DFT results

[r2SCAN+rVV10] monoclinic ZnH2Se2O8 (P21/c): E_form = -0.93 eV/atom
[HSE06+D3] trigonal Y2TeS2 (P-3m1): E_form = -2.19 eV/atom